Simulation summary

At the r²SCAN+rVV10 level, the reaction OH(surface) + 1/2 F2(g) → F(surface) + 1/2 O2(g) + 1/2 H2(g) on Si(111), with one OH on each top Si atom, after replacing 7.8 OH per nm² by F (1.15 nm² cell) (remark: this method missed its lab check on metals) shows a cumulative average reaction energy up to this coverage, starting from zero of -0.63 eV.

According to HSE06//r²SCAN+rVV10, the reaction H(surface) + 1/2 Br2(g) → Br(surface) + 1/2 H2(g) on (2×1)-reconstructed Ge(100) with one H on every dimer atom after H→Br exchange of 6.3 per nm² (cell area 1.28 nm²) (remark: r2SCAN+rVV10 missed its lab check on metals) has a cumulative average reaction energy up to this coverage, starting from zero of -1.12 eV.

At the RPBE//r²SCAN+rVV10 level, the reaction HF(g) → HF(surface, split or whole) on GaN(0001) with 3 F per 4 outermost Ga atoms, after adsorbing 5.7 HF per nm² (cell area 1.05 nm²) (remark: not checked against measurements; a rebuilt layer, which a real surface needn't reach; the polar slab has an unscreened field) shows a cumulative average reaction energy up to this coverage, starting from zero of -0.74 eV and an average reaction energy from 3.8 per nm² to this coverage of -0.40 eV.